| compound | space group | case | functional | result |
|---|---|---|---|---|
| t-NbLaO4(001) surface | - | 8.6 Å thin film | vdW-DF2 | surface energy 0.9 J/m2 |
| B2O3 | R-3c, #167 | 2D sheet, 4-layer-thick film | HSE06@PBE | theoretical smallest direct gap 7.141 eV |